crystal  symmetry  theory  result  measured
MgZn2MnTe4  I-42m  r²SCAN+rVV10  density 4.95 g/cm³; energy above competing phases 23 meV/atom; cohesive energy 2.97 eV/atom  -
B3AsS6  R3  r2SCAN  density 1.74 g/cm³; cohesive energy 4.31 eV/atom  -
Eu2H2O  P-3m1, no. 164  r2SCAN  density 7.27 g/cm³; energy above competing phases 40 meV/atom; cohesive energy 3.96 eV/atom; states at Fermi level 0.51 per eV per atom  -
Cs3Sc2Cl9  R3m  r²SCAN+rVV10  density 3.25 g/cm³; energy above competing phases -43 meV/atom; cohesive energy 4.16 eV/atom  -
YbZrO3  Pnma, no. 62  r2SCAN  density 8.06 g/cm³; cohesive energy 6.82 eV/atom  -
PaOCl3  C2/m  r²SCAN+rVV10  density 4.61 g/cm³; energy above competing phases -42 meV/atom; cohesive energy 5.41 eV/atom  -
KPbCl5  R32, no. 155  r²SCAN+rVV10  density 3.54 g/cm³; energy above competing phases 69 meV/atom; cohesive energy 2.81 eV/atom  -
KNi2As4  I4/mmm, no. 139  PBE  density 5.04 g/cm³; energy above competing phases 87 meV/atom; cohesive energy 3.42 eV/atom; states at Fermi level 0.52 per eV per atom  -
NiMnS2  R-3m, no. 166  r2SCAN  density 4.77 g/cm³; cohesive energy 4.21 eV/atom  -
Cs2NaMoF6  Fm-3m, no. 225  PBEsol  density 4.86 g/cm³  -
Cu3Mg2O6  C2/m, no. 12  r2SCAN  density 4.77 g/cm³; cohesive energy 4.39 eV/atom  -
sulfur tetrachloride  I-43m, no. 217  r²SCAN+D4  density 2.21 g/cm³; energy above competing phases 7 meV/atom  -
Cu3Mg2GaO8  R-3m, no. 166  r2SCAN  density 5.06 g/cm³; energy above competing phases 21 meV/atom; cohesive energy 4.45 eV/atom  -
KTcAs  P4/nmm, no. 129  r2SCAN  density 4.03 g/cm³; energy above competing phases 61 meV/atom; cohesive energy 3.67 eV/atom; states at Fermi level 0.55 per eV per atom  -
tantalum carbide  P6_3/mmc, no. 194  PBEsol  density 14.66 g/cm³; states at Fermi level 0.35 per eV per atom  TaC (fcc, Fm-3m): density = 14.32 g/cm³
Mg2NiRhO6  R3  r²SCAN+U  density 5.07 g/cm³; energy above competing phases 86 meV/atom; states at Fermi level 0.06 per eV per atom  -
SbBO3  Pna21  LDA  density 4.74 g/cm³  -
La3BeCrS7  P6_3, no. 173  r2SCAN  density 4.34 g/cm³; energy above competing phases 25 meV/atom; cohesive energy 5.29 eV/atom  -
Al2GeO5  C2/c, no. 15  r2SCAN  density 4.76 g/cm³; cohesive energy 5.89 eV/atom  -
Rb2KAgH5  I4/mcm  r2SCAN  density 2.98 g/cm³; energy above competing phases 115 meV/atom; cohesive energy 1.94 eV/atom; states at Fermi level 0.31 per eV per atom  -
Y2FeSi2  C2/m, no. 12  r2SCAN  density 4.94 g/cm³; energy above competing phases 25 meV/atom; cohesive energy 5.14 eV/atom; states at Fermi level 0.37 per eV per atom  -
ilmenite-type sodium niobate  R-3, no. 148  r2SCAN  density 4.25 g/cm³; energy above competing phases -49 meV/atom; cohesive energy 5.95 eV/atom  NaNbO3 (orthorhombic, Pbcm): density = 4.55 g/cm³
Al2Si2O5F4  P1, no. 1  r2SCAN  density 3.12 g/cm³; cohesive energy 6.01 eV/atom  -
Ba2SrV2O8  R-3m, no. 166  r2SCAN  density 4.91 g/cm³; energy above competing phases 16 meV/atom; cohesive energy 6.04 eV/atom  -